DFT results

Cu3Ag3Sn2 in Pm, on the lattice of Au3Ag3Sn2 by DFT-PBEsol → calculated bandgap 0.0 eV
CuAu-I-type MnPt, (001) in-plane biaxial strain of +2% by RPBE (remark: doubtful: the run may have ended in a false, metastable or unconverged electronic or spin state) → near-Fermi-level density of states (DOS, window half-width ≈ 0.4 eV) 0.502 states/eV per atom, maximum local spin moment 3.511 μ_B [experimental value: unstrained MnPt (P4/mmm): ordered moment = 4.3 μB (for Mn, neutron diffraction)]
PbHfTa2Se8 in Cm, monoclinic by hybrid DFT (HSE06) → calculated minimum direct band gap 1.146 eV
ordered BiSbSe1.5Te1.5 in Cm, monoclinic by PBE+D3(BJ) → lattice constant a 19.64 Å, b 4.206 Å, unit-cell edge length c 7.283 Å, theoretical density 7.126 g/cm³, average nearest-neighbour interatomic distance 2.922 Å, conventional unit-cell parameter β 97.15 deg
HfTaN2 in P-6m2, hexagonal by rSCAN → atomic volume 11 Å³/atom
Li3AgAuF5 in Imm2, orthorhombic by PBE+D3(BJ) (remark: doubtful) → near-Fermi-level density of states (DOS, window half-width ≈ 0.2 eV) 0.194 states/eV per atom
V3Fe3Co2 in P-4m2, tetragonal by DFT (LDA) → atomic volume 11 Å³/atom
HfMoCN in P-6, hexagonal by LAK (remark: doubtful: it includes the strain energy of another functional's geometry) → heat of formation -0.7 eV per atom
ordered Ta0.25Nb0.75P in Cc, monoclinic, Cc site ordering, fraction of unlike pairs = 50% by PBE+rVV10L (remark: doubtful: it includes the strain energy of another functional's geometry) → energy per atom referenced to the C2 atomic arrangement 0.137 meV atom⁻¹
Ag4FCl3 in P4/mmm, tetragonal, (110) plane strained biaxially by +1%, remaining dimensions unchanged by PBE+D3(BJ) → calculated bandgap 0.6 eV
Rb4PtPdF12 in R-3m, at 1.5 GPa by HSE06@PBE → calculated minimum direct band gap 3.752 eV
Sb in Pm-3m, cubic, initialized in the P21/m phase by r2SCAN+D3(BJ) (remark: doubtful) → near-Fermi-level density of states (DOS, window half-width ≈ 0.4 eV) 0.521 states/eV per atom